First-principles data

PBEsol predicts that a neutral silicon monovacancy (next to 2 Ge and 2 Si) in orthorhombic ordered Si₀.₅Ge₀.₂₅Sn₀.₂₅ in Pmm2 (in-plane biaxial strain of +1.5%, (001)-oriented ({001} in the tetragonal setting), supercell size 32 atoms) has a calculated gap between filled and empty levels of 0.000 eV.
HSE06 gives substitutional indium on the iridium site in hexagonal La₂RuIr₃ intermetallic in P6₃/mmc (with 5.56% indium) a density of states within about 0.4 eV of the Fermi level of 0.457 states/eV per atom.
PBEsol gives the (001) surface of Hf4TiN4 in I4/m (9.0 Å film) a work function of 2.9 eV.
r2SCAN gives the (101) facet of tetragonal Cr₂Rh₃ intermetallic in I4/mmm (t_film = 7.8 Å) (remark: doubtful) a distance between the film's outermost nuclei of 7.323 Å.
PBEsol predicts that tetragonal OPoTh in P4/nmm has a lattice constant a of 4.051 Å and a lattice constant c of 8.737 Å.
rev-vdW-DF2 predicts that an isolated sheet of rhombohedral BiSbSeTe₂ in R3m (number of layers: 2) has a mean electron mass of 0.09 electron masses.
optPBE-vdW gives rhombohedral ordered W₁.₅Mo₁.₅Al in R32 a density of states within about 0.2 eV of the Fermi level of 0.453 states/eV per atom.
PBEsol gives the (110) facet of tetragonal Pb₃S₃Se₂Sn₂ in I4mm (t_film = 11.8 Å) an electron affinity of 3.5 eV.
HSEsol predicts that rhombohedral CaRuPd₂Ga₄ intermetallic in R3̄m has a density of states within about 0.4 eV of the Fermi level of 0.287 states/eV per atom.
r2SCAN gives substitutional antimony on the iron site in betaII-FeLi₂O₄Si (1 in every 4 substituted) a net spin moment of the cell of 11 μB and a largest spin moment on one atom of 3.220 μB.
BLYP predicts that the (010) facet of monoclinic strontium lanthanum oxide SrLaO₄ in Cm (t_film = 10.1 Å) has a work function of 3.8 eV.
r²SCAN+SOC gives rhombohedral scandium bismuth nitride Sc₃BiN in R3̄m a calculated band gap of 0.0 eV.